First-principles data

calcium iridium phosphide (CaIr2P2) (P3221) by HSE06, with r²SCAN's spin-orbit correction => computed band gap in the photodiode 0.58 eV